ZrCp(NMe2)3 adsorbed on fluorinated monoclinic ZrO2(-111), with 18.0 F per nm², molecular adsorption, coverage 0.75 nm⁻² | r²SCAN+rVV10 (remark: the surface is metastable, as it has a lower form; a bond of the surface opens) | substrate deformation energy E_def,sub: 1.28 eV | distortion energy of the adsorbate, E_dist,ads: 1.37 eV | E_int between the deformed adsorbate and surface: -3.87 eV | ΔE_c,nl on adsorption (nonlocal dispersion term): -0.80 eV
hexafluoroacetylacetone (enol) adsorbed on aminated monoclinic HfO2(001), with 3.8 bridging NH2 and 3.8 bridging OH per nm², molecular adsorption, coverage 0.95 nm⁻² | r²SCAN+rVV10 (remark: the surface is metastable, as it has a lower form; at best metastable, as a reacted form is lower in r2SCAN+rVV10; a bond of the surface opens) | substrate deformation energy E_def,sub: 1.81 eV | distortion energy of the adsorbate, E_dist,ads: 2.35 eV | E_int between the deformed adsorbate and surface: -5.30 eV | ΔE_c,nl on adsorption (nonlocal dispersion term): -0.49 eV
CH4 on an initially clean, non-crystalline Al2O3 surface, molecular adsorption, coverage 0.90 nm⁻² | r²SCAN+rVV10 (remark: one small patch, and a learned potential made the glass) | substrate deformation energy E_def,sub: 0.05 eV | distortion energy of the adsorbate, E_dist,ads: 0.02 eV | E_int between the deformed adsorbate and surface: -0.35 eV | ΔE_c,nl on adsorption (nonlocal dispersion term): -0.10 eV | change in zero-point vibrational energy on adsorption: 0.04 eV | ω_max of the adsorbate (harmonic): 3160 1/cm